Simulation summary

Formula & Case & Functional & Remark & Electron affinity [eV] \\
\hline
PtPdSe$_2$S$_2$ & freestanding sheet, +2.25% uniaxial strain along a shortest lattice vector & HSE06@PBE & - & 4.03 \\
PtSe2 & sheet & DFT (r2SCAN) & - & 4.46 \\
Ge2SSe & sheet, +2.4% biaxial strain in its plane & DFT (LDA) & - & 3.64 \\
Ge$_2$BiSb$_3$Te$_8$ & freestanding sheet, +2.25% biaxial strain in its plane & PW91 & doubtful & 4.62 \\